[PBE] stishovite (SiO2) (P42/mnm), F substituting for O, 6.25% F: a = 4.315 angstrom, lattice parameter c = 2.746 angstrom, ⟨dNN⟩ (dopant site, 3-fold coordination) = 1.992 angstrom, relative change in volume per atom = 4.677 %
[PBE] CuAlSnO4 (Imma): a = 5.842 angstrom, unit-cell parameter b = 6.353 angstrom, lattice parameter c = 8.660 angstrom
[r2SCAN] HfZrSSe2Te, sheet: a = 3.812 angstrom, unit-cell parameter b = 6.603 angstrom, nearest-neighbor distance averaged over all atoms = 2.643 angstrom, height difference Δz between the highest and lowest atoms = 3.365 angstrom, average distance from Hf to its 6 nearest neighbors = 2.688 angstrom, average distance from Zr to its 6 nearest neighbors = 2.726 angstrom
[PBEsol] PdNiSi2 (Pmc21): a = 3.368 angstrom, unit-cell parameter b = 5.845 angstrom, lattice parameter c = 5.351 angstrom, ρ = 6.976 g/cm^3, nearest-neighbor distance averaged over all atoms = 2.327 angstrom, shortest interatomic distance = 2.303 angstrom